| formula | symmetry | functional | result |
|---|---|---|---|
| monoclinic thallium gallium ditelluride (TlGaTe2) | No. 5 | r²SCAN | density 6.34 g/cm³; energy above competing phases 15 meV/atom; cohesive energy 2.81 eV/atom |
| tetragonal B6Nb8Si3W7 | No. 140 | r²SCAN | density 11.26 g/cm³; energy above competing phases -1 meV/atom; cohesive energy 7.19 eV/atom; states at Fermi level 0.35 per eV per atom |
| monoclinic AlBiS3 | No. 6 | r²SCAN+rVV10 | density 4.39 g/cm³; cohesive energy 3.90 eV/atom |
| Cs3K3Ba4Ta2O12 | Cm | r²SCAN+rVV10 | density 5.92 g/cm³; energy above competing phases 36 meV/atom; cohesive energy 5.27 eV/atom |